Computed values

At the r²SCAN+rVV10 level, C<sub>10</sub>H<sub>28</sub>Cl<sub>4</sub>N<sub>4</sub>O<sub>4</sub> (P-1, #2) shows a per-atom electron population of the occupied N(2p) states of 3.3, a N 2p-band center vs. VBM (occupied states) of -7.76 eV, a per-atom electron population of the occupied Cl(3p) states of 5.7 and a Cl 3p-band center vs. VBM (occupied states) of -0.47 eV. At the r²SCAN+rVV10 level, Mg2Al2Te5 (P-3m1) shows an E<sub>f</sub> of -0.73 eV/atom.